Within AM05, Pb substituting for In in In2Ge2O7 (Fd-3m) (1 in 8) (remark: doubtful: it includes the strain energy of another functional's geometry) is found to have a substitution energy E$_{sub}$ of 1.87 eV.